First-principles data

1. amorphous SiO2 with 4.1 OH per nm², reaction Mo(MeCp)(CO)2(NO) → Mo(MeCp)(CO)(NO)* + CO (Mo(MeCp)(CO)2(NO) = dicarbonyl(methylcyclopentadienyl)(nitrosyl)molybdenum) at a full inhibitor layer of bis(dimethylamino)dimethylsilane (bound by SiMe2(NMe2)2 + H* → SiC4H12N* + C2H7N; 2.1 per nm²), 1.45 nm² cell, gas at 10 Pa: transition-state theory on r2SCAN+rVV10 (remark: not checked against measurements; an unconfirmed saddle; one patch of a glass that a learned potential made; the separated products may be too high; the slab has a lower form; with estimated vibrations) log10 of the net rate per site in s⁻¹ at 150 °C, ignoring competing reactions -19.0, log10 of the net rate per site in s⁻¹ at 250 °C, ignoring competing reactions -15.8, log10 of the net rate per site in s⁻¹ at 350 °C, ignoring competing reactions -13.6
2. clean copper (111) surface, reaction Ru(chd)(CO)3 → Ru(chd)(CO)2* + CO* (Ru(chd)(CO)3 = tricarbonyl(1,3-cyclohexadiene)ruthenium) at a full inhibitor layer of aniline (bound by aniline → C6H6N* + ½ H2; 5.4 per nm²), less one molecule per cell,, 1.48 nm² cell: optB88-vdW//r2SCAN+rVV10 (remark: not checked against measurements; from a constrained structure, not a true saddle) saddle-point energy relative to the isolated reactants 2.23 eV, activation energy from the adsorbed state 2.89 eV, E_TS(inhibited) − E_TS(uninhibited), each at its best site 2.72 eV